DFT results

[r2SCAN+rVV10] clean surface of Al2O3 in the amorphous phase, surface O atom (bonded to 2 Al; 3.7 Å below the adsorbate-free surface's top heavy atom) beside reacted EtOH (split into C2H5O (on Al) and H (on O)), surface concentration Γ = 0.90 nm⁻² (remark: one small patch, and a learned potential made the glass; other products may be lower): length of the shortest oxygen–aluminum bond = 1.69 angstrom, maximum O–Al bond length = 1.70 angstrom